DFT results

Calculations on one impact of a neutral 25 eV Ar atom on α-quartz SiO2(0001) with 9.7 geminal silanols per nm², after adding 5.6 HCl per nm² (incident along the normal, on a line that passes 1.41 Å from Cl 2.6 Å above the top and 1.92 Å from H 2.7 Å above the top, slab at 0 K, at the moment of the greatest force on the projectile) with r2SCAN molecular dynamics (remark: the total energy wasn't well conserved; one trajectory, not a mean) yield a kinetic energy of the projectile of 17.08 eV.
With HSE06 on r2SCAN geometries, we obtain for an H atom (of a hydroxyl; nearest O at 1.020 and 1.54 Å; its O has In at 2.14 Å (which has 5 O), In at 2.19 Å (5 O), In at 2.34 Å (5 O)) at interstitial H (charge -1; as a hydroxyl; nearest metals Ga at 2.5 Å, In at 2.5 Å, In at 2.7 Å, In at 2.7 Å and In at 2.8 Å) in amorphous In-Ga oxide (In:Ga = 1:1) (remark: such values missed their lab check, which had only other elements; a learned potential made the glass; it may ionize in a larger cell; metals trap two of the electrons, and in HSE06 such forms are almost never as stable as charge +1; includes a lasting rearrangement of the glass) a ²H quadrupole coupling C_Q (eQV_zz/h) of 0.146 MHz and a ηQ of 0.06.
Calculations on the band of the Si-H stretch of SiH bonded to two Ge and Si (one mode per cell) at the reacting site before the step Si-H* + MoO2Cl2 → Si-MoO2Cl* + HCl on Si0.5Ge0.5(100)-(2×1) at 1 ML H coverage (one H on each dimer atom) (1.2 nm² cell) with r2SCAN+rVV10 (remark: not checked against measurements; one random arrangement of the alloy) yield an IIR per cell (E ⊥ surface) of 19 km/mol.
With LDA on r2SCAN+rVV10 geometries, we obtain for a polar Pca2_1 Hf0.5Zr0.5O2(001) slab between the (110) faces of two molybdenum electrodes shorted together (8 cation planes thick, ordered alloy, bcc Mo strained to fit the film, abrupt single-domain model, polarization counted from cubic fluorite, with Mo in place of all the outermost cations and 1 O added for each outermost cation at its top interface, polarized away from the top interface) (remark: not checked against measurements; sensitive to spin; the film became distorted at an interface) a Φn(top interface) − Φn(stoichiometric top interface) of 1.03 eV.
With HSE06 hybrid DFT, we obtain for polar orthorhombic (Pca21) HfO2 with La on 12.5% of the cation sites and compensating vacancies on 3.12% of the O sites, with the dopants filling adjacent cation planes in turn, normal to the polar phase's a axis (stress-free, Hf28La4O62 cell, single domain, axis 1 the long one and 3 along the polarization as counted from fluorite) (remark: not checked against measurements) a piezoelectric coefficient e33 of -0.68 C/m2, a piezoelectric coefficient e31 of -0.90 C/m2, a piezoelectric coefficient e32 of -0.75 C/m2, a piezoelectric coefficient e15 of -0.03 C/m2 and a piezoelectric coefficient e24 of 0.69 C/m2.
Calculations on the pre-reaction minimum on the gas-phase Al(N(CH3)2)3 + F → Al(CH3NCH2)(N(CH3)2)2 + HF abstraction pathway (doublet) with r2SCAN-D4//ωB97X-D3(BJ) (remark: not checked against measurements) yield a relative enthalpy ΔH at 298 K (isolated reactants taken as zero) of -461.5 kJ mol⁻¹.
With HSE06 hybrid DFT, we obtain for the N–In complex (N_O–In_Sn) in rutile tin dioxide (charge +3, spin 1/2, about C1 symmetry, nucleus: N with 2 O at 1.34 to 1.36 Å and 1 In at 2.29 Å, part of the defect and with the most spin) an isotropic ¹⁴N hfcc of 40.7 MHz, a ¹⁴N dipolar HFCC A_dip (A∥ = A_iso + 2A_dip) of 37.3 MHz, a ¹⁴N NQCC of 4.91 MHz, a quadrupolar asymmetry parameter ηQ of 0.31, a ∫(ρ↑ − ρ↓) dV over the atom's Voronoi cell of 0.602 electrons and an integrated s spin density inside the atomic PAW sphere of 0.021 electrons.
Calculations on the reaction Ru(CH2CHCHCH2)(PhEt)* → Ru(CH2CHCHCH)(PhEt)* + H* on Ru(0001) precovered with 7.5 CO per nm² (1.59 nm² cell, PhEt: ethylbenzene) with harmonic transition-state theory on optB88-vdW//rev-vdW-DF2 (remark: the same calculation in rev-vdW-DF2 missed its lab check on clean surfaces' barriers; an adsorbate's ring lies on the surface, and has nearly left its metal; an adsorbed state may be short-lived; may be too fast, as any rise to the separated fragments isn't counted) yield a 200 °C forward rate constant, log10(k/s⁻¹) of 9.8, a 300 °C forward rate constant, log10(k/s⁻¹) of 10.5 and a 400 °C forward rate constant, log10(k/s⁻¹) of 11.0.